First-principles data

r2SCAN gives LiMn2AgSb2 (P4222) a largest altermagnetic splitting of 0.36 eV, a mean altermagnetic splitting of 0.090 eV and a lead of the best altermagnetic order over the best other of 7.5 meV per magnetic atom. r2SCAN+U predicts that VF2 (vanadium(II) fluoride) (I41/amd) has a formation energy of -2.88 eV per atom.